| crystal | method | remark | activation barrier from the adsorbed reactant [eV] |
|---|---|---|---|
| the reaction CH2CH* → CH2* + CH* on Ru(0001) | r2SCAN+rVV10//rev-vdW-DF2 | the same calculation in rev-vdW-DF2 missed its lab check | 1.04 |